Nb14RuPt (Cmmm, No. 65) by SOGGA => density of states within about 0.4 eV of the Fermi level 0.962 states/eV per atom
Nb3Zn (Pm-3n), Ga substituting for Zn, 1 in 8 by DFT (r2SCAN) => density of states within about 0.4 eV of the Fermi level 1.189 states/eV per atom
Sc2InAlC (P4/mmm, No. 123) by DFT (r2SCAN) => density of states within about 0.4 eV of the Fermi level 0.233 states/eV per atom
Ag2Al3 (R-3m, No. 166), neutral aluminum monovacancy (next to 3 Ag and 9 Al), 35-atom cell by OFR2 => density of states within about 0.4 eV of the Fermi level 0.346 states/eV per atom
NbPt12Al3 (P4/mmm), neutral Pt vacancy (site 4 of 5), 32-atom cell by DFT (r2SCAN) => density of states within about 0.4 eV of the Fermi level 0.431 states/eV per atom
LaCo2BP (I4mm, No. 107), neutral antisite boron on the phosphorus sublattice, 25-atom cell by DFT-PBEsol => density of states within about 0.4 eV of the Fermi level 0.609 states/eV per atom
ScAuAl (P-62c, No. 190), neutral antisite aluminum on the scandium sublattice, 36-atom cell by DFT-PBEsol => density of states within about 0.4 eV of the Fermi level 0.452 states/eV per atom
Pd2AuZn3 (P4/mmm), neutral Pd-on-Au antisite, 24-atom cell by hybrid DFT (HSE06) => density of states within about 0.4 eV of the Fermi level 0.247 states/eV per atom
La2Au7Al3 (P2/m, No. 10), neutral interstitial boron, 24-atom cell by DFT (r2SCAN) => density of states within about 0.4 eV of the Fermi level 0.385 states/eV per atom
ZrTi5Co4Si6 (Amm2) by r2SCAN+rVV10 => density of states within about 0.4 eV of the Fermi level 0.728 states/eV per atom
NpFe2Si2 (I4/mmm, No. 139), nickel-for-iron substitution, 1 in 10 by DFT (LDA) => density of states within about 0.4 eV of the Fermi level 1.815 states/eV per atom, spin polarisation near the Fermi level 61.70 %, net spin moment of the cell 14.73 μB, largest spin moment on one atom 3.043 μB
TaVMnOs (I4/mmm, No. 139) by DFT (r2SCAN) => density of states within about 0.4 eV of the Fermi level 0.860 states/eV per atom, energy of mixing from Ta2MnOs and V2MnOs in the P4/mmm structure 38.82 meV/atom
Ba2TaNbO6 (Fm-3m, No. 225), indium-for-tantalum substitution, 1 in 4 by optB88-vdW (remark: doubtful) => density of states within about 0.4 eV of the Fermi level 0.327 states/eV per atom
Ge3Si4C3 (Cm, No. 8), neutral native silicon interstitial, 30-atom cell by SOGGA => density of states within about 0.4 eV of the Fermi level 0.118 states/eV per atom
Co4Pd3 (P3m1) by r2SCAN+rVV10 => density of states within about 0.4 eV of the Fermi level 0.857 states/eV per atom, spin polarisation near the Fermi level -67.43 %, largest spin moment on one atom 2.188 μB
CoPTe (Pmn21, No. 31), neutral phosphorus monovacancy, 24-atom cell by r2SCAN+rVV10 => density of states within about 0.4 eV of the Fermi level 0.308 states/eV per atom
LaAl3Ge2 (P63/mmc, No. 194), zinc-for-aluminum substitution (7-fold site), 1 in 18 by DFT (r2SCAN) => density of states within about 0.4 eV of the Fermi level 0.412 states/eV per atom
Zr6MnIn2 (P-62m, No. 189), neutral native zirconium interstitial, 27-atom cell by DFT-PBEsol => density of states within about 0.4 eV of the Fermi level 1.006 states/eV per atom
YSc7 (Fm-3m), neutral Sc vacancy (next to 10 Sc and 2 Y), 32-atom cell by DFT (LDA) => density of states within about 0.4 eV of the Fermi level 1.919 states/eV per atom
PtPd8 (I4/mmm), neutral B interstitial, 27-atom cell by DFT-PBEsol => density of states within about 0.4 eV of the Fermi level 1.520 states/eV per atom
NbWS2Se2 (Cm), P substituting for S (site 3 of 4), 1 in 8 by HSEsol => density of states within about 0.4 eV of the Fermi level 0.274 states/eV per atom
Ti2Pt2Pd (P4/mbm, No. 127), neutral titanium monovacancy, 30-atom cell by r2SCAN+SOC => density of states within about 0.4 eV of the Fermi level 0.659 states/eV per atom
L12 TaRh3 by HSEsol => density of states within about 0.4 eV of the Fermi level 0.353 states/eV per atom
In3Al2N4As (Cm, No. 8), lead-for-aluminum substitution (next to 1 N), 1 in 6 by DFT-PBEsol => density of states within about 0.4 eV of the Fermi level 0.147 states/eV per atom